Simulation summary

Crystal	Space group	Case	Functional	Remark	Result
reaction Al(CH3)2(Cp)* → Al(CH3)2* + (Cp)* on Al/Cu-terminated η2-CuAl(001) (axes b < c < a)	-	-	harmonic transition-state theory on r2SCAN+rVV10//rev-vdW-DF2	the same calculation in rev-vdW-DF2 missed its lab check on barriers	log10 of the forward rate constant in s⁻¹ (200 °C) 9.5; log10 of the forward rate constant in s⁻¹ (300 °C) 9.9; log10 of the forward rate constant in s⁻¹ (400 °C) 10.1; log10 of the backward rate constant in s⁻¹ (300 °C, per site at unit coverages) 7.9; log10 of the reaction probability per collision from the gas (300 °C) 0.0
rearranged form of bare monoclinic HfO2(001), then modified (O replaced by S: 2.8 per nm²)	-	recoil ejection of HfS from the surface, kick along the outward normal to the group HfS as a whole with ligands that it shared with its neighbours, which has 4 Hf-O, 1 Hf-S and 1 S-Hf bonds to the surface and whose Hf lies 1.16 Å below the highest atom, 1.06 nm² cell at 0 K	r2SCAN molecular dynamics	not checked against measurements	outward kinetic energy left to the HfOS once it has escaped (estimated after a recoil of 18.43 eV) 0.93 eV; outward kinetic energy left to the HfOS once it has escaped (estimated after a recoil of 27.59 eV) 10.64 eV
diamond cubic elemental silicon	-	selenium-gallium pair (Se<sub>Si</sub>–Ga<sub>Si</sub>), ground-state configuration in each charge state	hybrid DFT (HSE06)	-	change in formation energy at a hydrostatic volume change of -1.5% (charge +1, Fermi level at the valence band top) 76 meV; change in formation energy at a hydrostatic volume change of +1.5% (charge +1, Fermi level at the valence band top) -76 meV; change in formation energy at -2% biaxial strain in the (001) plane in the most favourable orientation (charge +1, Fermi level at the valence band top) 211 meV; change in formation energy at +2% biaxial strain in the (001) plane in the most favourable orientation (charge +1, Fermi level at the valence band top) 30 meV; change in formation energy at -1% strain under uniaxial stress along [110] in the most favourable orientation (charge +1, Fermi level at the valence band top) 102 meV; change in formation energy at +1% strain under uniaxial stress along [110] in the most favourable orientation (charge +1, Fermi level at the valence band top) 9 meV
2H-tungsten(IV) selenide	P6<sub>3</sub>/mmc	oxygen-chlorine pair (O<sub>Se</sub>–Cl<sub>Se</sub>), 2H polytype, at the measured lattice, charge 0, Cs symmetry, atom: the defect's O, with 3 W as neighbours	DFT (r2SCAN)	-	on-site force constant (stiffest axis, with all other atoms held) 14.7 eV/Å²; on-site force constant (middle axis, with all other atoms held) 14.3 eV/Å²; on-site force constant (softest axis, with all other atoms held) 13.5 eV/Å²
Ir_Rh defect 0.2 Å beneath the Al/Rh-terminated (110) surface of RhAl	-	-	r2SCAN+rVV10 on rescaled rev-vdW-DF2 geometries	the same calculation in rev-vdW-DF2 missed its lab check on pure metals	substitution energy (Ir taken from solid Ir, Rh returned to solid Rh) 0.19 eV
reaction [Pb(C<sub>6</sub>H<sub>4</sub>O<sub>2</sub>)(H<sub>2</sub>O)<sub>2</sub>](aq) ⇌ [Pb(C<sub>6</sub>H<sub>4</sub>O<sub>2</sub>)(OH)]⁻(aq) + H<sub>2</sub>O + H⁺(aq)	-	ligand, in any protonation state: catecholate	r2SCAN-D4/SMD//B3LYP-D4 with no outer waters and a literature proton hydration energy	the same calculation in ωB97M-V/SMD missed its lab check; the method's mean absolute error on like measurements is 4.0 log units	pKa at 25 °C 10.9
an O vacancy near the interface of SiO2 on Si(001) (model 3)	-	0.1 Å into the amorphous SiO2 from interface 1, total charge +1, reaction: Si-H-Si → Si-Si + H on a nearby anion	hybrid DFT (HSE06)	one path at one site in one model; more than one step, with one saddle converged; not checked against measurements	forward barrier 1.86 eV; reverse barrier 1.18 eV
amorphous InGaZnO4 of low density (5.53 g/cm³)	-	O atom (neighbours Ga at 1.84 Å (which has 4 O), Zn at 1.92 Å (4 O), In at 2.07 Å (5 O)), defect-free, quenched sample 8, 1 eV broadening, energy scale calibrated to ZnO's measured peak	r2SCAN with a full core hole	not checked against measurements; a learned potential made the glass	peak cross-section of the O K-edge absorption (the only peak) 1.38 Mb
ordered Mg<sub>0.25</sub>Zn<sub>0.75</sub>Se	P-43m	yttrium substituting for magnesium (Y<sub>Mg</sub>), ordered structure, atoms exchanged with the bulk elements	rev-vdW-DF2 with HSE06 band edges	not checked against measurements	formation energy with Fermi level in mid gap -0.63 eV; most stable charge with Fermi level in mid gap 1 e
the reaction 5 Ti(N(CH3)2)2Cl2(g) + 3 SiCl4(g) + 6 H2(g) → Ti5Si3(s) + 10 CH3NCH2(g) + 22 HCl(g)	-	-	CCSD(T) with measured sublimation enthalpies and rev-vdW-DF2's formation energy of the solid	-	reaction enthalpy at 298 K 30.52 eV
Q³ α-cristobalite SiO<sub>2</sub>(101) surface (4.9 SiOH nm⁻²)	-	band of the O-H stretch of OH bonded to Si (one mode per cell) at the reacting site after the step O-SiMe3* + SiCl4 → O-SiCl3* + SiMe3Cl (earlier: SiMe3(NMe2) binds at O-H and loses NMe2 as HNMe2), cell area 1.6 nm²	rev-vdW-DF2	not checked against measurements; the product may have lower forms	infrared intensity (per cell, field normal to the surface) 39 km/mol
N on O's site near the interface of Al2O3 on GaN(0001)	-	1.1 Å into the amorphous Al2O3 from interface 2, the N face, (000-1), of GaN against Al2O3, at a site bonded to 3 Al	hybrid DFT (HSE06)	one site in one model	net spin moment (charge state +1) 0.00 μB; length of the N atom's shortest bond, to N (charge state +1) 1.601 Å; intrinsic atomic orbital (IAO) charge of the N atom (charge state +1) -0.73 e
Sc diffusion along the coincidence interface of Rh(111) with Al-terminated α-Al2O3(0001)	-	matched at 3:1 surface cells, rotated by 30°, Al2O3 strained by -2.2% and -2.2%	DFT-PBEsol	the same calculation in r2SCAN missed its lab check; an idealized interface; the cell's two interfaces act on each other across the thin layer	segregation energy from its most stable site in bulk Rh (negative if bound) -1.34 eV
bare Ge(100) p(2×2) surface with tilted dimers	-	Si atom (bonded to 3 Cl and Si) of intact adsorbed Si2Cl6, at a coverage of 0.78/nm²	r2SCAN ΔSCF on r2SCAN+rVV10 geometries	its lab check passed, but had no case like this; at best metastable, as a reacted form is lower	core-level Si 2p3/2 binding energy (from the vacuum level of the adsorbate-free surface, calibrated to one measured line) 106.70 eV
I-adsorbed InP(110) (θ = 4.1 I/nm², initially adsorbate-free surface)	-	removal of one surface atom as PI3(g), 1.47 nm² surface cell	r2SCAN+rVV10	not checked against measurements; a rebuilt layer, which a real surface needn't reach; an upper bound	removal energy (at the easiest site found, with any ligands taken from the surface) 6.89 eV
thermal ALD of Mo5Si3 on Si-terminated Mo5Si3(110) from MoF5, then Si3H8	-	doses: 10 Pa for 2 s then 100 Pa for 10 s, with 5 s purges	a mean-field microkinetic model on r2SCAN+rVV10//rev-vdW-DF2 (worse than guessing on published processes)	this model missed its lab check; growth from the precursor alone may be false; some by-products' volatility is assumed; saturation is unsure, as dense layers rebuild the surface; no growth of Mo5Si3; that may be false, as this functional puts deposition too far uphill; the outcome rests on a by-product's vapour pressure, which is very unsure	net Mo growth per cycle (200 °C) 0.080 atoms/nm²; net Si growth per cycle (200 °C) 0.16 atoms/nm²